[r2SCAN+rVV10 with HSE06 band edges] vertical BiTeCl/WSe2 heterostructure of monolayers (remark: unreliable, as it has next to no gap): conduction band offset ΔEc (positive if lower in WSe2) = -2.269 eV
[r2SCAN+rVV10 and r2SCAN] Cs2NaHoCl6 in Fm-3m: percentage share of the strongest Raman line in the spectrum's area = 80
[DFT (r2SCAN)] V3Al2C in P4132: hull distance = 39 meV atom⁻¹
[DFT (r2SCAN)] Cu2GeS3 in Imm2, No. 44: vibrational Helmholtz free energy at 298 K = -9 meV atom⁻¹
[hybrid DFT (HSE06)] alpha-Al2O3, aluminum-site hafnium next to oxygen-site chlorine (remark: the host may rearrange around Cl_O–Hf_Al(-3); some electrons of Cl_O–Hf_Al(-3) may be the host's own; a lower state of Cl_O–Hf_Al(-3) may be missing; the host may rearrange around Cl_O(-1); some electrons of Hf_Al(-2) may be the host's own): binding energy Eb (isolated defects minus complex) for EF at the CBM = 1.73 eV
[HSE06 with spin–orbit coupling] VAgBaS4 in P21/m, No. 11, electron carriers: (S²σ/τ)_max at T = 300 K = 8.7 ×10¹⁰ W/(m K² s), (S²σ/τ)_max at T = 600 K = 19 ×10¹⁰ W/(m K² s), (S²σ/τ)_max at T = 900 K = 25 ×10¹⁰ W/(m K² s)
[DFT (r2SCAN)] NaBaIrF6 in P312: EFG tensor eigenvalue Vzz for Ir = 0.117 ×10²¹ V/m², ηQ(Ir) = 0.00, Ir quadrupolar coupling magnitude = 2.30 MHz, maximum iridium nuclear quadrupole resonance (NQR) frequency = 1.15 MHz
[hybrid DFT (HSE06)] rhombohedral AlLaO3, aluminum monovacancy next to oxygen-site fluorine (remark: the host may rearrange around F_O–v_Al(+1); the host may rearrange around F_O–v_Al(0); a level of F_O–v_Al may be missing): metastable (+/0) level relative to the valence band maximum = 1.09 eV, metastable (+/0) level's depth below the conduction band minimum = 4.37 eV
[DFT (r2SCAN)] Ir2MgLa3 in Ibam, No. 72: EFG tensor eigenvalue Vzz for Ir = -21.8 ×10²¹ V/m², ηQ(Ir) = 0.79
[HSE06 with spin–orbit coupling] rhombohedral InSe: intrinsic c-axis thermopower at 600 K = -24 uV/K
[DFT (r2SCAN)] In2ScY6 in C2/m, No. 12: EFG tensor eigenvalue Vzz for Sc = -1.44 ×10²¹ V/m², ηQ(Sc) = 0.71, Sc quadrupolar coupling magnitude = 7.68 MHz, maximum scandium nuclear quadrupole resonance (NQR) frequency = 1.56 MHz, EFG tensor eigenvalue Vzz for In = 7.80 ×10²¹ V/m², ηQ(In) = 0.27
[r2SCAN+U] MgV0.25Al1.75O4 in Fd-3m, No. 227, random solid solution: V/N = 10 Å³/atom